DFT results

r2SCAN+rVV10 run on α-cristobalite SiO2(101) with 4.9 single silanols per nm², band of the Si-O stretch of OH bonded to Si (mixed with the motion of the slab's own bonds; bend of OH bonded to Si; the 2nd highest in wavenumber of 3 such; 2 modes per cell) at the reacting site after the step O-H* + Si(nPr)(OMe)3 → O-Si(OMe)3* + C3H8, 1.6 nm² cell (remark: the product may have lower forms) finished: mean length of the stretching bonds = 1.621 Å, Cartesian force constant between the bond's two atoms (along the bond) = 27.4 eV/Å², share of the named motion in the band = 66 %
PBEsol run on bare Ru(0001), band of the antisymmetric Ru-O stretch of O bonded to C and three Ru (mixed with the skeletal bend at Ru bonded to O and 9 Ru; 2 modes per cell) at the reacting site before the step OMe* → H2C=O* + H* (earlier: OMe is adsorbed alone), 1.0 nm² cell finished: mean length of the stretching bonds = 2.137 Å
PBEsol run on Si(001)-(2×1) with its outermost layer of Ge, otherwise bare, band of the Si-H stretch of SiH bonded to two Ge and Si (one mode per cell) at the reacting site after the step SiH2* → SiH* + H* (bridging neighbouring atoms of two dimers in one row (Ge and Ge)), 2.4 nm² supercell (remark: the product may have lower forms) finished: mean length of the stretching bonds = 1.530 Å
PBEsol run on β-Si3N4(0001) with surface densities of 6.0 nm⁻² for NH2 and 6.0 nm⁻² for NH, band of the Si-N stretch of NH2 bonded to Si (mixed with the motion of the slab's own bonds; 6 modes per cell) at the reacting site before the step N-MoF5* + NH3 → N-MoF4(NH2)* + HF (earlier: MoF6 binds at N-H and loses F as HF; one surface proton had also moved), 1.5 nm² supercell finished: mean length of the stretching bonds = 1.720 Å
r2SCAN+rVV10 run on amorphous HfO2 surface model (OH coverage = 6.7 nm⁻²), band of the Si-O stretch of O bonded to Hf and Si (one mode per cell) at the reacting site after the step O-H* + SiMe3(NMe2) → O-SiMe3* + HNMe2, 1.2 nm² supercell (remark: one small patch, and a learned potential made the glass; the product may have lower forms) finished: mean length of the stretching bonds = 1.634 Å, Cartesian force constant between the bond's two atoms (along the bond) = 24.5 eV/Å², share of the named motion in the band = 76 %
rev-vdW-DF2 run on bare Mo(110), band of the C-C stretch of CH bonded to two C and Ru (the lower in wavenumber of 2 such; one mode per cell) at the reacting site after the step RuCp2 → Ru(C5H5)* + C5H5*, 1.1 nm² cell (remark: the product may have lower forms) finished: mean length of the stretching bonds = 1.429 Å
r2SCAN+rVV10 run on amorphous InGaZnO4 surface model (OH coverage = 6.9 nm⁻²), band of the O-H stretch of OH bonded to Ga and In (one mode per cell) at the reacting site after the step O-H* + O-SiH2(NEt2)* → (O)2SiH2* + HNEt2 (earlier: SiH2(NEt2)2 binds at O-H and loses NEt2 as HNEt2), 1.2 nm² supercell (remark: one small patch, and a learned potential made the glass; the product may have lower forms) finished: mean length of the stretching bonds = 0.965 Å, Cartesian force constant between the bond's two atoms (along the bond) = 48.8 eV/Å²
rev-vdW-DF2 run on amorphous Al2O3 surface model (OH coverage = 7.2 nm⁻²), band of the O-H stretch of hydrogen-bonded OH bonded to three Al (one mode per cell) at the reacting site before the step O-H* + HfCl4 → O-HfCl3* + HCl, 1.1 nm² supercell (remark: one small patch, and a learned potential made the glass; other bonds also changed, which the equation doesn't show) finished: mean length of the stretching bonds = 1.069 Å
r2SCAN+rVV10 run on pristine Ag(111), band of the antisymmetric Ag-N stretch of N bonded to two Ag and two C (mixed with the torsion of CH3 bonded to N; skeletal bend at N bonded to two Ag and two C; one mode per cell) at the reacting site after the step SiMe3(NMe2) → SiMe3* + NMe2*, 1.2 nm² supercell (remark: the product may have lower forms) finished: mean length of the stretching bonds = 2.280 Å, Cartesian force constant between the bond's two atoms (along the bond) = 3.2 eV/Å², share of the named motion in the band = 24 %